Simulation summary

crystal	symmetry	case	method	remark	result
intermediate in the aqueous cleavage of the Si-O bond of Si(OH)3-OB(OH)2 (a cluster model of borosilicate glass) by F⁻ with NH4⁺	-	3 further explicit waters, etchant at 1 mol/L, its parts already together, associative path; at this point: adduct	ωB97M-V/SMD//B3LYP-D4	-	Wiberg bond order (WBO) of the silicon–oxygen bond to the leaving group 0.53; partial charge on the central Si from IAO population analysis 1.92 e; intrinsic atomic orbital (IAO) charge of the departing oxygen -0.89 e; WBI(Si–F, new bond) 0.47
reaction MoO2(acac)2(g) + 1/3 H2O(g) → Mo(s) + 19/3 CO(g) + 11/3 CH4(g)	-	acac: acetylacetonate	ωB97M-V with measured sublimation enthalpies	this method missed its lab check	reaction enthalpy at 298 K 2.97 eV
product complex of the gas-phase ligand exchange Cu(acac)2 + Si2H6 → CuH(acac) + CH3C(O)CHC(CH3)OSiH2SiH3	-	doublet; acac: acetylacetonate	ωB97M-V//ωB97X-D3(BJ)	not checked against measurements	enthalpy minus the summed enthalpies of the isolated reactants, all at 298 K 50.1 kJ/mol
an O vacancy near the interface of amorphous HfO2 on amorphous SiO2 (model 2)	-	0.3 Å into the amorphous HfO2 from interface 1, total charge 0, reaction: the O vacancy + H2 → 2 H on its cations	r2SCAN+rVV10	one path at one site in one model; the H2 is bound to the site; may include a change elsewhere in the stack; the start was held apart, and is no minimum; a doubtful saddle; no saddle lies above both ends; not checked against measurements	ΔE‡ (forward) 0.00 eV
CHOH* on Ru(10-15) at an EtCp precoverage of 1.8 nm⁻²	-	1.69 nm² surface supercell	r2SCAN+rVV10//rev-vdW-DF2	the same calculation in rev-vdW-DF2 missed its lab check on clean surfaces; the clean surface's cell may differ in width	change in E_ads with respect to the pristine surface (positive = less strongly bound) -0.02 eV
wurtzite aluminum nitride	P63mc	Zn on the Al site neighboring a N vacancy (ZnAl–VN), charge -1, spin 1/2, about Cs symmetry, nucleus: Al with 3 N at 1.88 to 1.91 Å, with the most spin	DD-PBE0 on HSE06 geometries	-	spin density integrated over the atom's Voronoi cell 0.195 electrons
O vacancy with added H and F near the interface of amorphous SiO2 on amorphous InGaZnO4	-	distance from interface 1 into the amorphous InGaZnO4: 3.3 Å	DFT-r2SCAN	one site in one model; shallow levels aren't counted	stable charge state q for any E_F in the a-InGaZnO4 gap 2 e
(101) face of α-cristobalite SiO2 carrying 4.9 NH2 per nm²	-	etch step (*O)SiF3 + H2O(g) → *OH + SiF3(OH)(g) (H2O breaking the last Si-O back bond; once the site has reacted with 2 HF), 1.63 nm² supercell	r2SCAN+rVV10	the surface is metastable, as it has a lower form	E_HOMO of the reacted slab (E_vac = 0, any gas product removed) -6.01 eV; vacuum-aligned lowest unoccupied level of the product slab, free of gaseous products -0.55 eV; Δμ per cell along the outward normal (final minus initial surface, any gaseous product removed) 0.24 e Å